Simulation summary

Crystal & Symmetry & Case & Theory & Lattice constant a [Å] & Lattice constant c [Å] & Density [g/cm³] & Mean distance to the nearest neighbour [Å] \\
\hline
AlTiBi$_2$O$_6$ & I4/m & under an applied pressure of 12 GPa & LDA & 5.232 & 7.704 & 9.273 & 1.981 \\